Computed values

Crystal & System & Functional & Remark & Common logarithm of the reaction probability per surface collision from the gas phase at 300 °C, layer blocking not included \\
\hline
reaction Ru(MeCp)2* → Ru(cyclo[C(CH2)CHCHCHCH])(MeCp)* + H* on Ru(0001) precovered with 7.5 NH per nm² & 1.59 nm² surface supercell & harmonic transition-state theory on RPBE//rev-vdW-DF2 & the layer has a lower arrangement that the search missed; any barrier to entering the layer is left out; may be too fast, as any rise to the separated fragments isn't counted & -24.5 \\
the reaction N2H4* → NH2NH* + H* on Ir(111) precovered with 2.9 PF3 per nm² & 1.03 nm² cell & harmonic transition-state theory on rev-vdW-DF2 & this method missed its lab check on clean surfaces' barriers; any barrier to entering the layer is left out & 0.0 \\